Simulation summary

An O atom (bonded to 3 In and 1 Zn; 3.00 Å from the defect) at an O vacancy (charge +2; the missing O was bonded to 1 In, 1 Ga and 1 Zn; nearest metals Zn at 2.1 Å, In at 2.5 Å, Ga at 3.0 Å, Ga at 3.1 Å and Ga at 3.5 Å) in amorphous InGaZnO4 (cooled at 270 K/ps) was studied in LAK on r²SCAN geometries (remark: such values missed their lab check; a learned potential made the glass), where its quadrupole coupling C_Q of ¹⁷O equals 1.91 MHz.